Calculated properties

wurtzite HgTe was studied in DFT-PBEsol, where its crystallographic density D$_x$ equals 7.829 g/cc, its ⟨d$_{NN}$⟩ equals 2.826 Å, its unit-cell edge length a equals 4.610 Å, its cell length c equals 7.564 Å and its average Hg-site bond length (4 nearest neighbors) equals 2.828 Å. Measurements on HgTe (F-43m) find a density of 8.17 g/cm³.

Within DFT-r2SCAN, Br$_5$ClIn$_6$ (C2/m) is found to have a crystallographic density D$_x$ of 5.068 g/cc, a ⟨d$_{NN}$⟩ of 3.370 Å, a unit-cell edge length a of 11.19 Å, a unit-cell parameter b of 7.894 Å, a cell length c of 8.793 Å and a conventional unit-cell parameter β of 108.6 degrees.

Within DFT-PBE, AgAl (C2/m) is found to have a crystallographic density D$_x$ of 6.589 g/cc, a ⟨d$_{NN}$⟩ of 2.783 Å, a unit-cell edge length a of 9.734 Å, a unit-cell parameter b of 2.941 Å, a cell length c of 4.787 Å and a conventional unit-cell parameter β of 97.25 degrees.

Al$_2$N$_3$Y (Immm) was studied in DFT-PBEsol, where its crystallographic density D$_x$ equals 4.858 g/cc, its ⟨d$_{NN}$⟩ equals 2.067 Å, its unit-cell edge length a equals 3.025 Å, its unit-cell parameter b equals 4.570 Å, its cell length c equals 9.145 Å and its average Y-site bond length (6 nearest neighbors) equals 2.296 Å.